Q: What does transition-state theory with Eckart tunneling on PBE0-D3(BJ)//ωB97X-D3(BJ) give for the ligand redistribution SiH(CH2CH3)(CH3)2(g) + Zn(C2H5)2(g) → SiH(CH2CH3)2(CH3)(g) + Zn(C2H5)(CH3)(g) (remark: not checked against measurements)?
A: The log10 of the rate constant in cm³ molecule⁻¹ s⁻¹ (100 °C, high-pressure limit) is -42.2, the log10 of the rate constant in cm³ molecule⁻¹ s⁻¹ (200 °C, high-pressure limit) is -36.9, the log10 of the rate constant in cm³ molecule⁻¹ s⁻¹ (300 °C, high-pressure limit) is -33.4 and the log10 of the rate constant in cm³ molecule⁻¹ s⁻¹ (400 °C, high-pressure limit) is -30.9.

Q: What does binary-encounter-Bethe (BEB) theory on G0W0 levels//ωB97X-D3(BJ) give for gaseous SeO2(OH)2 (name: dihydroxodioxoselenium) (remark: not checked against measurements)?
A: The total electron-impact ionization cross section at 200 eV is 8.42 Å², the total electron-impact ionization cross section at 500 eV is 5.27 Å² and the total electron-impact ionization cross section at 1000 eV is 3.28 Å².